Computed values

amorphous GeS2, reaction Ge-S + H2 → Ge-H + H-S of one molecule with one Ge-S bond, at one 2.25 Å bond picked for a low transition state, with the attacked Ge bonded to 4 S, and the leaving S to 2 Ge at an angle of 104° to the bond, before the molecule comes
functional: r2SCAN+rVV10
remark: a learned potential made the glass
Bader charge on the attacked Ge atom: 1.39 e
QTAIM charge of the leaving S atom: -0.67 e

I elimination from adsorbed SiF3I to adsorbed SiF3 on Si-terminated ZrSi2(021) (lattice axes c < a < b)
functional: harmonic transition-state theory on RPBE//rev-vdW-DF2
remark: the saddle is mainly another motion than the bond's breaking; the reactant is unbound in this method, so this means little
log10 of the forward rate constant in s⁻¹ at 200 °C: 9.5
log10 of the forward rate constant in s⁻¹ at 300 °C: 10.0
log10 of the forward rate constant in s⁻¹ at 400 °C: 10.3

cyclo[C(O)CCHCH2CHCCH2CH2]* → CCHCH2CHCCH2CH2CO* on Pt(111)
functional: RPBE//rev-vdW-DF2
Ea from the adsorbed reactant: 1.00 eV

clean Mo(110), band of the symmetric Mo-C stretch of CH bonded to two C and Mo (one mode per cell) at the reacting site after the step aniline → NHPh* + H* (aniline dissociates at a bond to H), 1.1 nm² surface cell
functional: GGA-PBEsol
remark: not checked against measurements; the product may have lower forms
IR intensity per cell with the field normal to the surface: 0.5 km/mol

alpha-Al2O3, complex of C at the Al position and C at the O position, most stable geometry for each charge state
functional: HSE
remark: the supercell may bias an open shell's anisotropy; not checked against measurements
dE_f/dε for biaxial strain in the (001) plane, tension positive, q = 0: 60 meV/%
lowest slope of formation energy vs. tensile strain among defect orientations, uniaxial stress along [100], charge 0: -3 meV/%
strain sensitivity of the defect formation energy under [100] uniaxial tensile stress, signed maximum over orientations (q = 0): 40 meV/%

clean Rh(111), surface Rh atom (bonded to H and 9 Rh, and to C of the adsorbate; 0.1 Å above the adsorbate-free surface's top heavy atom; one of 2 alike) beside the adsorbed product of the step Me* → CH2* + H* (earlier: Me is adsorbed alone), adsorbate coverage of 1.01 per nm²
functional: r2SCAN ΔSCF on r2SCAN+rVV10 geometries
remark: the product may have lower forms
binding energy of the Rh 3d5/2 photoemission line (zero at the Fermi level, calibrated using one measured line): 307.14 eV
EB(Rh 3d5/2) − EB(substrate Rh 3d5/2): -0.08 eV
Rh 3d5/2 XPS shift due to initial-state effects, measured from the substrate's own peak: -0.28 eV
Rh 3d5/2 core-level shift from the substrate line (final-state part only): 0.20 eV

RhCl3 adsorbed on the mixed aluminum/rhodium-terminated (110) face of RhAl already covered with 5.9 chlorine atoms per square nanometer, supercell area of 1.01 nm²
functional: rev-vdW-DF2
remark: this method missed its lab check on clean surfaces; an adsorbed state may be short-lived
E_ads (negative if bound): -3.19 eV

amorphous Ga-Zn oxide (Ga:Zn = 1:1), O atom (of a hydroxyl; neighbours Zn at 1.92 Å (which has 4 O), Zn at 2.11 Å (4 O), Zn at 2.21 Å (4 O); H at 0.976 Å; 0.98 Å from the defect) at interstitial H (charge +1; as a hydroxyl; nearest metals Zn at 2.4 Å, Zn at 2.4 Å, Zn at 2.4 Å, Zn at 2.7 Å and Ga at 2.7 Å)
functional: LAK on r2SCAN geometries
remark: such values missed their lab check; a learned potential made the glass
oxygen-17 quadrupolar coupling C_Q: -6.32 MHz
EFG tensor asymmetry: 0.65

TiSi2 (Cmcm), Mn_i diffusion, a < c < b
functional: r²SCAN
Bader charge of Mn in the lowest-energy configuration: -1.21 e
magnetic moment of the manganese atom in the minimum-energy configuration: 0 μB
defect relaxation volume in the ground state: 16.9 Å³
shortest Mn-Si distance in the lowest-energy state: 2.14 Å
shortest Mn-Ti distance in the lowest-energy state: 2.70 Å

non-crystalline In–Ga–Zn oxide with [In]:[Ga]:[Zn] = 10:1:1, In atom (bonded to 5 O; 3.11 Å from the defect) at an O vacancy with one H 2.1 Å away (charge -1; as H on metal; the missing O was bonded to 3 In and 1 Zn; the metals nearest to the vacant site are In at 1.6 Å, In at 1.8 Å, Zn at 2.4 Å, In at 2.8 Å and In at 3.5 Å)
functional: r²SCAN
remark: such values missed their lab check, which had only other elements; a learned potential made the glass; it may ionize in a larger cell; metals trap two of the electrons, and in HSE06 such forms are almost never as stable as charge +1
nuclear quadrupole interaction constant C_Q(¹¹⁵In): 313 MHz
EFG tensor asymmetry: 0.51

indium gallium oxide (amorphous, 1 In per 1 Ga), Ga atom (bonded to 4 O; 3.06 Å from the defect) at interstitial H (charge -1; as a hydroxyl; nearest metals Ga at 2.3 Å, Ga at 2.6 Å, In at 2.6 Å, In at 2.9 Å and Ga at 3.1 Å)
functional: LAK on r2SCAN geometries
remark: such values missed their lab check; a learned potential made the glass; metals trap two of the electrons, and in HSE06 such forms are almost never as stable as charge +1; includes a lasting rearrangement of the glass
⁷¹Ga QCC (C_Q): 18.2 MHz

WC (P-6m2), structure type WC, equal biaxial tensile strain parallel to (11-20), stress-free along the normal
functional: GGA-PBEsol
average biaxial true stress at 0.8% equibiaxial strain: 7.22 GPa
average biaxial true stress at 2% equibiaxial strain: 17.5 GPa
average biaxial true stress at 4% equibiaxial strain: 32.6 GPa
average biaxial true stress at 6% equibiaxial strain: 45.2 GPa
average biaxial true stress at 8% equibiaxial strain: 55.3 GPa
average biaxial true stress at 10% equibiaxial strain: 62.8 GPa